- Hf₂PdIn (#123): r2SCAN formation energy -0.41 eV/atom
- Y₂Rh₆BC (#225): r2SCAN calculated Eg 0.00 eV
- Cd₃Ga₂ (#164), lattice fixed to that of Ag₃Ga₂: PBEsol (remark: doubtful) density of states within about 0.2 eV of the Fermi energy 0.319 states/eV per atom
- LaRhBN (P4/nmm): PBEsol calculated Eg 0.00 eV
- InGa3As3Sb (Pm): HSE06 calculated direct gap Eg,dir 0.177 eV, Voigt–Reuss–Hill shear modulus 37.12 GPa, Young's modulus E in the Hill approximation 92.58 GPa, Voigt-Reuss-Hill Poisson ratio ν_VRH 0.247, empirically predicted hardness HV 5.606 GPa, isotropic aggregate VP 4.527 km s⁻¹
- Cu₂CdGeS₂Te₂ (#5): LDA (remark: doubtful: the gap is so narrow that the bands may be crossed or inverted) calculated Eg 0.03 eV
- TaMo₃ (#10): optB88-vdW formation energy -0.09 eV/atom
- Rb₂KAu₃As₂ (#166), at a pressure of 2 GPa: r2SCAN calculated direct gap Eg,dir 1.354 eV
- LiZnInSe₃ (#1): PET-OMAD-S (machine-learned potential) maximum zone-centre vibrational frequency of the computational cell 388.4 cm^-1
- LaPt₂Cu₂ (#123): PBEsol density of states within about 0.2 eV of the Fermi energy 0.413 states/eV per atom, Voigt–Reuss–Hill shear modulus 34.43 GPa, Young's modulus E in the Hill approximation 95.07 GPa, C11 189.5 GPa, C12 63.84 GPa, C13 130.8 GPa
- galena (lead monosulfide), +1.5% [110] uniaxial strain: HSEsol calculated direct gap Eg,dir 0.706 eV; vs lab value: unstrained PbS (rocksalt, Fm-3m): smallest direct gap 0.41 eV (300 K)
- BaW₂Se₆ (#12): OFR2 (remark: doubtful) conduction-band effective mass 0.44 m_e